Computed values

amorphous indium-zinc oxide (1:3 In:Zn), Zn atom (neighbours O at 2.00, 2.02 and 2.08 Å; H at 1.62 Å; nearest metal Zn at 2.68 Å; 1.62 Å from the defect) at an O vacancy with one H 3.0 Å away (charge -1; as H on metal; the missing O was bonded to 1 In and 3 Zn; the metals nearest to the vacant site are Zn at 1.4 Å, Zn at 1.5 Å, In at 2.1 Å, Zn at 2.5 Å and Zn at 3.2 Å); r2SCAN (remark: not checked against measurements; a learned potential made the glass; it may ionize in a larger cell; metals trap two of the electrons, and in HSE06 such forms are almost never as stable as charge +1; without the cell's charged background, about 0.2 eV higher per unit of positive charge; with the core hole its sign may differ); Zn 1s XPS binding energy shift (initial-state approximation) referenced to the mean of all Zn sites in the defect-free film 0.58 eV; Zn 1s binding energy shift without final-state effects, relative to the same atom in the absence of the defect 0.05 eV
amorphous indium-zinc oxide (1:5 In:Zn), Zn atom (bonded to 3 O; to 4 O without the defect; 2.29 Å from the defect) at an O vacancy holding two H (charge 0; as two H on metals; the missing O was bonded to 4 Zn; nearest metals Zn at 1.7 Å, Zn at 2.0 Å, Zn at 2.1 Å, Zn at 2.6 Å and In at 3.1 Å); r2SCAN (remark: not checked against measurements; a learned potential made the glass; with the core hole its sign may differ); Zn 1s XPS binding energy shift (initial-state approximation) referenced to the mean of all Zn sites in the defect-free film 0.62 eV; Zn 1s binding energy shift without final-state effects, relative to the same atom in the absence of the defect 0.41 eV
amorphous In-Ga-Zn oxide (In:Ga:Zn = 1:2:1), Zn atom (bonded to 4 O; 3.85 Å from the defect) at an O vacancy holding one H (charge -1; as H on metal; the missing O was bonded to 1 In, 1 Ga and 1 Zn; nearest metals Ga at 1.8 Å, Zn at 2.1 Å, In at 2.6 Å, Zn at 3.0 Å and Ga at 3.2 Å); r2SCAN (remark: not checked against measurements; a learned potential made the glass; it may ionize in a larger cell; metals trap two of the electrons, and in HSE06 such forms are almost never as stable as charge +1; without the cell's charged background, about 0.2 eV higher per unit of positive charge; with the core hole its sign may differ); Zn 1s XPS binding energy shift (initial-state approximation) referenced to the mean of all Zn sites in the defect-free film -0.08 eV; Zn 1s binding energy shift without final-state effects, relative to the same atom in the absence of the defect -0.14 eV